[DFT-PBEsol] CaZn5O6 (space group P31m): heat of formation = -1.7 eV/atom
[vdW-DF-cx] TiNbAu (space group P-3m1): heat of formation = -0.3 eV/atom
[AM05] BaMgAl (space group I4/mmm): heat of formation = -0.1 eV/atom
[PBEsol+D3(BJ)] BaCaTe2 (space group R3m): heat of formation = -1.8 eV/atom
[r2SCAN+D3(BJ)] MgCu2S2Se (space group I-4m2) (remark: doubtful: it includes the strain energy of another functional's geometry): heat of formation = -0.7 eV/atom
[PET-MAD-S 1.6+D3(BJ) (machine-learned potential)] Sn3GeSi6 (space group R3m): heat of formation = 0.1 eV/atom
[DFT-r2SCAN] Sr6SnGeO2 (space group Fm-3m): heat of formation = -1.6 eV/atom
[DFT-HSE06] Li2V2Se5S (space group P1): heat of formation = -0.7 eV/atom
[DFT-HSE06] HfRhNiZn (space group I-4m2): heat of formation = -0.7 eV/atom
[DFT (LDA)] Zr2PdSi2 (space group Immm) (remark: doubtful: it includes the strain energy of another functional's geometry): heat of formation = -1.0 eV/atom
[DFT-r2SCAN] Cs2RbMg3H9 (space group R-3m): heat of formation = -0.3 eV/atom
[DFT-PBEsol] Sc2RuCd2 (space group I4/mmm): heat of formation = -0.4 eV/atom